Computed values

Pt4AgCu5 (Pmmm) / DFT-HSE06 / energy of formation -0.14 eV per atom
SrLaAg2P2 (P-3m1) / r2SCAN+SOC / energy of formation -0.91 eV per atom
Mg3BeSe2Te2 (R3m) / DFT-HSE06 / energy of formation -1.04 eV per atom
B7NAs6 (R3) / PET-OMat-S (machine-learned potential) / energy of formation 0.01 eV per atom
EuAg4Sb2 (R-3m) / DFT-HSE06 / energy of formation -0.40 eV per atom
Fe2In3 (P-3m1) / optB88-vdW (remark: doubtful: it includes the strain energy of another functional's geometry) / energy of formation 0.17 eV per atom
Cu3PSSe3 (Cm) / DFT-HSE06 / energy of formation -0.30 eV per atom
La4Pt3O8 (I4/mmm) / DFT-r2SCAN / energy of formation -2.38 eV per atom